Computed values

According to r2SCAN, O migration along the Σ9 (221)[1-10] symmetrical tilt grain boundary in fcc Rh (remark: this method missed its lab check) has an interstitial O migration energy along [1-10] of 0.19 eV and an interstitial O migration energy along [11-4] of 1.53 eV.